Computed values

## HfZrO4 (Cmmm), Re on Zr's site
HSE06 results
300 K emission peak width (FWHM) for capture of a CBM electron by the +1 charge state: 0.75 eV

## HfO<sub>2</sub>(-111) (monoclinic, hydroxylated, terminal OH 2.3/nm², bridging OH 2.3/nm²), band of the O-H stretch of hydrogen-bonded OH bonded to two Hf (the higher in wavenumber of 2 such; one mode per cell) at the reacting site before the step O-H* + O-MoO2Cl* → (O)2MoO2* + HCl (earlier: MoO2Cl2 binds at O-H and loses Cl as HCl), A<sub>cell</sub> = 1.3 nm²
r²SCAN+rVV10 results
remark: other bonds also changed, which the equation doesn't show
bond length averaged over the stretching bonds: 0.969 Å
longitudinal Cartesian force constant between the bonded atoms: 46.0 eV/Å²
d(H···O): 2.10 Å

## α-cristobalite SiO<sub>2</sub>(101) with 4.9 F per nm², further modified by adding HF (1.2 per nm²), recoil ejection of H2O from the surface, non-covalently held H<sub>2</sub>O, kicked as one body along the outward surface normal, O depth 0.46 Å from the topmost atom, 1.63 nm² cell, 0 K
r²SCAN results
remark: not checked against measurements
frozen-fragment dissociation energy for loss of neutral H<sub>2</sub>O: 0.27 eV

## regular Si–O bond near the a-SiO<sub>2</sub>/β-Ga<sub>2</sub>O<sub>3</sub>(-201) interface, 1.7 Å into the amorphous SiO2 from interface 1, total charge 0, reaction: Si-O + H2 → Si-H + H-O
RPBE results
remark: one path at one site in one model; the bonds that change differ from those named; an end point may not be fully relaxed; more than one step, with one saddle converged; not checked against measurements
reverse energy barrier: 1.45 eV

## m-ZrO<sub>2</sub>, C at an interstitial site, M<sub>tot</sub> = 1 μ_B at q = +1, M<sub>tot</sub> = 0 μ_B at q = 0
DD-r²SCAN results
remark: one charge is never the lowest (negative U); such values missed their lab check
vertical transition energy for radiative electron capture, initial charge state +1: 0.52 eV
E<sub>opt</sub> (vertical), electron photoionization to the conduction band from charge 0: 3.37 eV

## an N vacancy near the interface of Al2SiO5 on GaN(0001), 0.8 Å into the GaN from interface 2, the N face, (000-1), of GaN against Al2SiO5
HISS results
remark: one site in one model; a metastable level in HSE06; includes a wider rearrangement of the stack; the same calculation in HSE06 missed its lab check
+3/+2 trap level above the GaN valence band edge: 1.17 eV
+2/+1 trap level above the GaN valence band edge: 1.08 eV
+1/0 trap level above the GaN valence band edge: 3.88 eV

## N3≡Ga• dangling bond near the SiO<sub>2</sub>/GaN(1-100) interface, 0.7 Å into the GaN from interface 2, total charge 0, reaction: Ga• + H2O → Ga-OH + H
LC-ωPBE results
remark: one path at one site in one model; the end was held apart, and is no minimum; not checked against measurements
E<sub>FS</sub> relative to neutral DB + H<sub>2</sub>O(g): 1.45 eV

## AlN, substitutional Cr impurity at the Al site, charge 0, spin 3/2, about Cs symmetry, nucleus: Al with 4 N at 1.88 to 1.90 Å, 3.13 Å from the atom with the most spin, mean of 2 alike
HSE06 results
remark: the isotropic part lacks core polarization
a<sub>iso</sub>(²⁷Al): 8.74 MHz
b(²⁷Al) = (A<sub>∥</sub> − A<sub>iso</sub>)/2: 0.80 MHz